Calculated properties

MgCdSe2 [Cm, monoclinic] / HSE (remark: doubtful: it includes the strain energy of another functional's geometry) / energy of mixing from CdSe and MgSe in the P63mc structure 2.459 meV/atom
MgCd2Se3 [Cmc2_1, orthorhombic] / PET-OMAD-S (machine-learned potential) / energy of mixing from CdSe and MgSe in the P63mc structure 2.485 meV/atom